DFT results

At the r2SCAN level, LiO2Sc in R-3m, No. 166 shows a mean electron effective mass of 0.60 m_e.
At the EAM (force field) level, Ta2Ni3 in P4/nmm (-0.5% biaxial strain in the (001) plane) (remark: doubtful: it relaxed to a cell whose proportions differ from the given one's by over 8%) shows an energy relative to the unstrained cell of 0.222 meV/atom and a mean in-plane stress, positive in tension of -0.550 GPa.
According to r2SCAN, Al3Rh2Ru in P4/mmm, No. 123 has a density of states within about 0.2 eV of the Fermi level of 0.259 states/eV per atom.
According to r2SCAN, ordered Zn2S0.5Se0.5Po in I-42m, No. 121 (+2% [110] uniaxial strain) has an energy relative to the unstrained cell of 2.098 meV/atom and a uniaxial stress, positive in tension of 1.333 GPa.
According to r2SCAN, HfZrSnSe6 in P3m1 has a volume of 25.1 Å³/atom.
According to HSE06, MnWC2 in P63/mmc (on the lattice of MnWN2) has a calculated band gap of 0.00 eV.
According to HSE06, Bi2FeNaO6 in R3, No. 146 has a calculated band gap of 1.50 eV.
According to rev-vdW-DF2, S2Se2Sn3Te2 in P3m1, No. 156 (lattice fixed to that of Pt3S2Se2Te2) has a calculated band gap of 0.00 eV.